Relaxed structures from a DFT study of these cases:
- MoF6 adsorbed on Ru(0001), with a full layer of H in fcc hollows
- the reaction MoF6 → MoF5* + F* on Ru(0001), with a full layer of H in fcc hollows

They can include metastable forms and reference structures, such as a clean host or a free molecule. Learned potentials proposed many of the starting structures, and made any amorphous part.

A slab (F6H16MoRu64), relaxed in r2SCAN+rVV10 with the first 32 atoms held:
87
Lattice="10.788 0 0 -5.394 9.3427 0 0 0 25" pbc="T T F"
Ru 0 1.557 6
Ru 2.697 1.557 6
Ru 5.394 1.557 6
Ru 8.091 1.557 6
Ru -1.348 3.893 6
Ru 1.348 3.893 6
Ru 4.045 3.893 6
Ru 6.743 3.893 6
Ru -2.697 6.228 6
Ru 0 6.228 6
Ru 2.697 6.228 6
Ru 5.394 6.228 6
Ru -4.045 8.564 6
Ru -1.348 8.564 6
Ru 1.348 8.564 6
Ru 4.045 8.564 6
Ru 1.348 0.779 8.126
Ru 4.045 0.779 8.126
Ru 6.743 0.779 8.126
Ru 9.44 0.779 8.126
Ru 0 3.114 8.126
Ru 2.697 3.114 8.126
Ru 5.394 3.114 8.126
Ru 8.091 3.114 8.126
Ru -1.348 5.45 8.126
Ru 1.348 5.45 8.126
Ru 4.045 5.45 8.126
Ru 6.743 5.45 8.126
Ru -2.697 7.786 8.126
Ru 0 7.786 8.126
Ru 2.697 7.786 8.126
Ru 5.394 7.786 8.126
Ru -0.003 1.559 10.236
Ru 2.693 1.559 10.236
Ru 5.391 1.559 10.234
Ru 8.087 1.559 10.234
Ru -1.353 3.894 10.232
Ru 1.345 3.895 10.236
Ru 4.043 3.894 10.232
Ru 6.739 3.894 10.233
Ru -2.701 6.231 10.236
Ru -0.004 6.231 10.236
Ru 2.694 6.231 10.236
Ru 5.39 6.231 10.236
Ru -4.05 8.566 10.24
Ru -1.353 8.567 10.236
Ru 1.345 8.567 10.232
Ru 4.042 8.567 10.236
Ru 1.346 0.781 12.344
Ru 4.043 0.78 12.344
Ru 6.74 0.779 12.344
Ru 9.437 0.78 12.344
Ru -0.003 3.116 12.344
Ru 2.694 3.115 12.345
Ru 5.391 3.116 12.344
Ru 8.089 3.116 12.343
Ru -1.352 5.451 12.343
Ru 1.346 5.452 12.344
Ru 4.042 5.451 12.345
Ru 6.74 5.451 12.343
Ru -2.699 7.787 12.343
Ru -0.004 7.787 12.344
Ru 2.694 7.787 12.345
Ru 5.39 7.786 12.344
H 2.711 0.012 13.363
H 5.388 0 13.379
H 8.093 0 13.382
H 10.769 0.01 13.362
H -1.348 2.336 13.378
H 4.04 2.335 13.38
H 6.74 2.337 13.376
H 1.345 2.36 13.373
H -2.7 4.676 13.378
H -0.005 4.673 13.378
H 2.695 4.673 13.378
H 5.392 4.677 13.38
H -1.331 6.996 13.371
H 1.345 7.01 13.379
H 4.022 6.995 13.373
H 6.738 6.989 13.361
F 1.33 0.708 15.54
F -2.768 7.8 15.536
F 5.42 7.8 15.53
Mo -4.071 8.547 16.633
F 6.713 7.028 17.666
F -2.762 9.302 17.676
F 5.403 9.3 17.671

A slab (F6H16MoRu64), relaxed in r2SCAN+rVV10 with the first 32 atoms held:
87
Lattice="10.788 0 0 -5.394 9.3427 0 0 0 25" pbc="T T F"
Ru 0 1.557 6
Ru 2.697 1.557 6
Ru 5.394 1.557 6
Ru 8.091 1.557 6
Ru -1.348 3.893 6
Ru 1.348 3.893 6
Ru 4.045 3.893 6
Ru 6.743 3.893 6
Ru -2.697 6.228 6
Ru 0 6.228 6
Ru 2.697 6.228 6
Ru 5.394 6.228 6
Ru -4.045 8.564 6
Ru -1.348 8.564 6
Ru 1.348 8.564 6
Ru 4.045 8.564 6
Ru 1.348 0.779 8.126
Ru 4.045 0.779 8.126
Ru 6.743 0.779 8.126
Ru 9.44 0.779 8.126
Ru 0 3.114 8.126
Ru 2.697 3.114 8.126
Ru 5.394 3.114 8.126
Ru 8.091 3.114 8.126
Ru -1.348 5.45 8.126
Ru 1.348 5.45 8.126
Ru 4.045 5.45 8.126
Ru 6.743 5.45 8.126
Ru -2.697 7.786 8.126
Ru 0 7.786 8.126
Ru 2.697 7.786 8.126
Ru 5.394 7.786 8.126
Ru -0.004 1.56 10.235
Ru 2.694 1.559 10.238
Ru 5.391 1.559 10.238
Ru 8.088 1.56 10.235
Ru -1.352 3.896 10.234
Ru 1.346 3.895 10.234
Ru 4.043 3.895 10.238
Ru 6.74 3.895 10.234
Ru -2.699 6.23 10.234
Ru -0.004 6.23 10.234
Ru 2.694 6.231 10.234
Ru 5.392 6.231 10.234
Ru -4.048 8.566 10.234
Ru -1.351 8.566 10.233
Ru 1.345 8.566 10.235
Ru 4.043 8.566 10.235
Ru 1.347 0.78 12.344
Ru 4.044 0.777 12.343
Ru 6.741 0.78 12.346
Ru 9.438 0.78 12.345
Ru 0 3.116 12.342
Ru 2.693 3.117 12.343
Ru 5.395 3.118 12.342
Ru 8.089 3.116 12.344
Ru -1.349 5.451 12.344
Ru 1.348 5.451 12.343
Ru 4.044 5.452 12.344
Ru 6.741 5.45 12.344
Ru -2.697 7.789 12.343
Ru -0.002 7.788 12.344
Ru 2.696 7.788 12.345
Ru 5.393 7.787 12.344
H 4.046 2.334 13.342
H 0 0.001 13.379
H 8.09 0.002 13.381
H -1.348 2.34 13.376
H 1.33 2.325 13.372
H 6.758 2.326 13.373
H 0.003 4.67 13.379
H 2.699 4.694 13.373
H 5.39 4.694 13.373
H 8.086 4.671 13.38
H -4.044 7.009 13.377
H -1.35 7.012 13.379
H 1.346 7.007 13.376
H 4.045 7.009 13.378
H -2.714 9.338 13.374
H 0.015 9.337 13.375
F 2.714 3.083 15.537
F 5.307 3.114 15.55
F 4.021 0.845 15.591
Mo 4.015 2.367 16.657
F 2.71 1.63 17.718
F 5.339 1.634 17.698
F 3.999 3.898 17.67

A slab (F6H16MoRu64), relaxed in r2SCAN+rVV10 with the first 32 atoms held:
87
Lattice="10.788 0 0 -5.394 9.3427 0 0 0 25" pbc="T T F"
Ru 0 1.557 6
Ru 2.697 1.557 6
Ru 5.394 1.557 6
Ru 8.091 1.557 6
Ru -1.348 3.893 6
Ru 1.348 3.893 6
Ru 4.045 3.893 6
Ru 6.743 3.893 6
Ru -2.697 6.228 6
Ru 0 6.228 6
Ru 2.697 6.228 6
Ru 5.394 6.228 6
Ru -4.045 8.564 6
Ru -1.348 8.564 6
Ru 1.348 8.564 6
Ru 4.045 8.564 6
Ru 1.348 0.779 8.126
Ru 4.045 0.779 8.126
Ru 6.743 0.779 8.126
Ru 9.44 0.779 8.126
Ru 0 3.114 8.126
Ru 2.697 3.114 8.126
Ru 5.394 3.114 8.126
Ru 8.091 3.114 8.126
Ru -1.348 5.45 8.126
Ru 1.348 5.45 8.126
Ru 4.045 5.45 8.126
Ru 6.743 5.45 8.126
Ru -2.697 7.786 8.126
Ru 0 7.786 8.126
Ru 2.697 7.786 8.126
Ru 5.394 7.786 8.126
Ru -0.003 1.56 10.22
Ru 2.696 1.555 10.224
Ru 5.396 1.556 10.237
Ru 8.084 1.559 10.23
Ru 1.342 3.898 10.225
Ru 6.743 3.893 10.237
Ru -2.699 6.23 10.233
Ru -0.006 6.233 10.233
Ru 2.695 6.236 10.236
Ru 5.392 6.234 10.235
Ru -1.351 8.561 10.234
Ru 1.349 8.567 10.235
Ru 4.041 8.562 10.23
Ru -1.342 3.884 10.265
Ru 4.036 3.89 10.256
Ru -4.054 8.578 10.261
Ru 1.366 0.783 12.304
Ru 4.036 0.783 12.34
Ru 6.717 0.781 12.342
Ru 0.017 3.128 12.314
Ru 2.692 3.114 12.301
Ru 5.396 3.114 12.348
Ru 8.067 3.135 12.345
Ru 1.346 5.448 12.338
Ru -1.353 5.455 12.35
Ru 4.043 5.454 12.347
Ru 6.739 5.451 12.34
Ru -0.004 7.787 12.346
Ru 2.684 7.766 12.342
Ru 5.399 7.76 12.343
Ru -2.7 7.783 12.35
Ru 9.44 0.782 12.467
H 9.413 2.335 13.347
H 2.716 0.006 13.376
H 5.385 0.004 13.378
H 8.093 0.001 13.364
H 4.044 2.32 13.369
H 6.738 2.328 13.397
H -2.693 4.669 13.386
H 0.005 4.704 13.371
H 2.685 4.688 13.368
H 5.381 4.667 13.38
H -4.049 7.013 13.388
H -1.348 7.012 13.39
H 1.345 7.005 13.38
H 4.034 7.012 13.394
H 5.38 9.329 13.35
H 9.475 0.811 14.06
F 1.218 2.392 14.368
F 0.849 0.528 16.131
F -0.745 2.582 16.068
F 2.908 2.132 16.334
Mo 1.076 2.354 16.312
F 1.293 4.186 16.256
F 0.938 2.304 18.138

A slab (F6H16MoRu64), relaxed in r2SCAN+rVV10 with the first 32 atoms held:
87
Lattice="10.788 0 0 -5.394 9.3427 0 0 0 25" pbc="T T F"
Ru 0 1.557 6
Ru 2.697 1.557 6
Ru 5.394 1.557 6
Ru 8.091 1.557 6
Ru -1.348 3.893 6
Ru 1.348 3.893 6
Ru 4.045 3.893 6
Ru 6.743 3.893 6
Ru -2.697 6.228 6
Ru 0 6.228 6
Ru 2.697 6.228 6
Ru 5.394 6.228 6
Ru -4.045 8.564 6
Ru -1.348 8.564 6
Ru 1.348 8.564 6
Ru 4.045 8.564 6
Ru 1.348 0.779 8.126
Ru 4.045 0.779 8.126
Ru 6.743 0.779 8.126
Ru 9.44 0.779 8.126
Ru 0 3.114 8.126
Ru 2.697 3.114 8.126
Ru 5.394 3.114 8.126
Ru 8.091 3.114 8.126
Ru -1.348 5.45 8.126
Ru 1.348 5.45 8.126
Ru 4.045 5.45 8.126
Ru 6.743 5.45 8.126
Ru -2.697 7.786 8.126
Ru 0 7.786 8.126
Ru 2.697 7.786 8.126
Ru 5.394 7.786 8.126
Ru -0.003 1.559 10.236
Ru 2.694 1.559 10.24
Ru 5.391 1.559 10.236
Ru 8.088 1.56 10.232
Ru -1.352 3.895 10.234
Ru 1.345 3.894 10.236
Ru 4.042 3.894 10.236
Ru 6.74 3.895 10.233
Ru -2.7 6.23 10.234
Ru -0.004 6.23 10.233
Ru 2.694 6.23 10.236
Ru 5.392 6.23 10.232
Ru -4.048 8.566 10.236
Ru -1.352 8.567 10.237
Ru 1.345 8.566 10.235
Ru 4.042 8.566 10.236
Ru 1.346 0.779 12.344
Ru 4.044 0.779 12.345
Ru 6.741 0.78 12.343
Ru 9.437 0.78 12.344
Ru -0.002 3.116 12.344
Ru 2.695 3.117 12.344
Ru 5.392 3.116 12.345
Ru 8.089 3.115 12.343
Ru -1.349 5.451 12.344
Ru 1.347 5.451 12.344
Ru 4.044 5.451 12.344
Ru 6.74 5.451 12.343
Ru -2.698 7.787 12.344
Ru -0.002 7.787 12.343
Ru 2.695 7.787 12.344
Ru 5.393 7.787 12.343
H 8.089 0.002 13.378
H -1.349 2.335 13.379
H 1.331 2.345 13.363
H 4.059 2.35 13.363
H 6.737 2.335 13.379
H 0.002 4.67 13.381
H 2.696 4.697 13.371
H 5.389 4.671 13.38
H 8.089 4.672 13.376
H -4.047 7.011 13.379
H -1.35 7.011 13.379
H 1.346 7.006 13.377
H 4.045 7.008 13.377
H -2.699 9.324 13.365
H 0.019 9.332 13.372
H 5.373 9.332 13.372
F 4.009 0.852 15.528
F 2.66 3.069 15.536
F 1.415 0.78 15.55
Mo 2.7 1.571 16.635
F 2.743 0.062 17.681
F 1.376 2.302 17.677
F 4.002 2.357 17.664

A slab (H16Ru64), relaxed in r2SCAN+rVV10 with the first 32 atoms held:
80
Lattice="10.788 0 0 -5.394 9.3427 0 0 0 25" pbc="T T F"
Ru 0 1.557 6
Ru 2.697 1.557 6
Ru 5.394 1.557 6
Ru 8.091 1.557 6
Ru -1.348 3.893 6
Ru 1.348 3.893 6
Ru 4.045 3.893 6
Ru 6.743 3.893 6
Ru -2.697 6.228 6
Ru 0 6.228 6
Ru 2.697 6.228 6
Ru 5.394 6.228 6
Ru -4.045 8.564 6
Ru -1.348 8.564 6
Ru 1.348 8.564 6
Ru 4.045 8.564 6
Ru 1.348 0.779 8.126
Ru 4.045 0.779 8.126
Ru 6.743 0.779 8.126
Ru 9.44 0.779 8.126
Ru 0 3.114 8.126
Ru 2.697 3.114 8.126
Ru 5.394 3.114 8.126
Ru 8.091 3.114 8.126
Ru -1.348 5.45 8.126
Ru 1.348 5.45 8.126
Ru 4.045 5.45 8.126
Ru 6.743 5.45 8.126
Ru -2.697 7.786 8.126
Ru 0 7.786 8.126
Ru 2.697 7.786 8.126
Ru 5.394 7.786 8.126
Ru -0.002 1.56 10.227
Ru 2.692 1.555 10.231
Ru 5.394 1.557 10.236
Ru 8.087 1.559 10.231
Ru -1.348 3.887 10.242
Ru 1.341 3.895 10.231
Ru 4.041 3.893 10.238
Ru 6.742 3.891 10.24
Ru -2.698 6.231 10.239
Ru -0.006 6.232 10.233
Ru 2.694 6.235 10.236
Ru 5.389 6.234 10.239
Ru -4.054 8.572 10.243
Ru -1.352 8.562 10.234
Ru 1.35 8.567 10.236
Ru 4.041 8.565 10.231
Ru 1.37 0.803 12.314
Ru 4.026 0.789 12.342
Ru 6.716 0.78 12.341
Ru 0.03 3.125 12.314
Ru 2.672 3.102 12.313
Ru 5.392 3.117 12.343
Ru 8.073 3.135 12.34
Ru 1.344 5.433 12.342
Ru -1.355 5.451 12.346
Ru 4.044 5.451 12.342
Ru 6.738 5.451 12.341
Ru -2.704 7.784 12.347
Ru -0.004 7.785 12.343
Ru 2.682 7.766 12.342
Ru 5.401 7.763 12.34
Ru 9.448 0.788 12.487
H 0.013 0.001 13.353
H 2.696 0.023 13.38
H 5.386 0.004 13.374
H 4.023 2.331 13.371
H 6.739 2.328 13.387
H -1.34 2.351 13.353
H 0.017 4.663 13.38
H 2.682 4.659 13.37
H 5.379 4.666 13.381
H 8.09 4.669 13.386
H -1.348 7.01 13.382
H 1.345 7.003 13.377
H 4.032 7.011 13.387
H 6.737 7.011 13.388
H 2.688 9.338 13.36
H 9.439 0.785 14.079

A slab (F6H16MoRu64, net moment 1.2 μB), relaxed in r2SCAN+rVV10 with the first 32 atoms held:
87
Lattice="10.788 0 0 -5.394 9.3427 0 0 0 25" pbc="T T F"
Ru 0 1.557 6
Ru 2.697 1.557 6
Ru 5.394 1.557 6
Ru 8.091 1.557 6
Ru -1.348 3.893 6
Ru 1.348 3.893 6
Ru 4.045 3.893 6
Ru 6.743 3.893 6
Ru -2.697 6.228 6
Ru 0 6.228 6
Ru 2.697 6.228 6
Ru 5.394 6.228 6
Ru -4.045 8.564 6
Ru -1.348 8.564 6
Ru 1.348 8.564 6
Ru 4.045 8.564 6
Ru 1.348 0.779 8.126
Ru 4.045 0.779 8.126
Ru 6.743 0.779 8.126
Ru 9.44 0.779 8.126
Ru 0 3.114 8.126
Ru 2.697 3.114 8.126
Ru 5.394 3.114 8.126
Ru 8.091 3.114 8.126
Ru -1.348 5.45 8.126
Ru 1.348 5.45 8.126
Ru 4.045 5.45 8.126
Ru 6.743 5.45 8.126
Ru -2.697 7.786 8.126
Ru 0 7.786 8.126
Ru 2.697 7.786 8.126
Ru 5.394 7.786 8.126
Ru -0.002 1.559 10.217
Ru 2.697 1.555 10.224
Ru 5.394 1.558 10.236
Ru 8.086 1.563 10.23
Ru 1.343 3.9 10.223
Ru 6.744 3.89 10.24
Ru -2.696 6.233 10.232
Ru -0.004 6.23 10.231
Ru 2.696 6.233 10.235
Ru 5.39 6.236 10.232
Ru -1.352 8.563 10.232
Ru 1.351 8.567 10.23
Ru 4.044 8.562 10.228
Ru -1.347 3.887 10.267
Ru 4.038 3.892 10.263
Ru -4.052 8.574 10.264
Ru 1.365 0.814 12.329
Ru 4.058 0.774 12.338
Ru 6.721 0.787 12.337
Ru 0.038 3.116 12.331
Ru 2.669 3.1 12.329
Ru 5.404 3.111 12.348
Ru 8.061 3.13 12.346
Ru -1.349 5.463 12.346
Ru 1.348 5.469 12.337
Ru 4.046 5.462 12.346
Ru 6.74 5.454 12.333
Ru -2.691 7.783 12.35
Ru -0.005 7.785 12.341
Ru 2.69 7.767 12.338
Ru 5.392 7.755 12.343
Ru 9.433 0.781 12.461
H 9.441 2.327 13.334
H 5.377 9.323 13.339
H 5.389 0 13.38
H 8.098 0.005 13.365
H 4.062 2.323 13.356
H 6.717 2.318 13.398
H -2.693 4.69 13.357
H 0.011 4.691 13.353
H 2.697 4.696 13.355
H 5.374 4.661 13.37
H -4.046 7.025 13.384
H -1.346 7.021 13.391
H 1.344 7.007 13.382
H 4.038 7.014 13.401
H -2.671 9.337 13.36
F 1.326 2.329 13.959
H 9.481 0.851 14.053
F 8.306 3.028 15.476
F -1.184 5.287 15.725
F 6.577 4.962 15.777
Mo -2.622 4.566 16.603
F -2.773 6.137 17.63
F 8.285 3.535 18.082
